Calculated properties

Q: What does hybrid DFT (HSE06) give for P on Si's site near the interface of SiO2 on Si(001) (model 3) (1.5 Å into the amorphous SiO2 from interface 2, at a site bonded to 4 O) (remark: one site in one model; shallow levels aren't counted)?
A: The charge state stable for all Fermi levels in the Si band gap is 1 e.

Q: What does HISS give for a near-interface N–H complex (N on the Si site) in Si₄O₅N₂/Si(001) (7.3 angstroms inside the silicon from interface 1) (remark: one site in one model; shallow levels aren't counted; the passivant doesn't stay bonded at the defect)?
A: The charge state stable for all Fermi levels in the Si band gap is 0.00 e.

Task: estimate the hybrid DFT (HSE06) result for threefold-coordinated Si (three Si neighbours) with added OH, close to the interface of Si₂N₂O on Si(001) (1.0 angstroms inside the silicon from interface 2) (remark: one site in one model; shallow levels aren't counted; a lower structure may be missing; its depth differs with its charge).
Answer: charge state stable for all Fermi levels in the Si band gap 0.00 e

Task: estimate the DFT (r2SCAN) result for a silicon vacancy (V_Si) in the vicinity of the Si(001)-Al₂O₃ interface (0.2 Å into the Si from interface 1, the upper (001) face of Si against Al2O3, at a site bonded to 2 O + 2 Si) (remark: one site in one model; shallow levels aren't counted; includes a wider rearrangement of the stack; its rebonding leaves an atom further out short of a bond).
Answer: charge state stable for all Fermi levels in the Si band gap 0.00 e